formula	symmetry	case	functional	Bader charge on Fe [e]	atomic magnetic moment of iron [μB]	relaxation volume ΔV_rel [Å³]	d_min(Fe-Ta) [angstrom]	d_min(Fe-N) [angstrom]
NTa	P-6m2, no. 187	substitutional Fe on the N site	r2SCAN meta-GGA	-0.66	1.26	10.9	2.33	2.93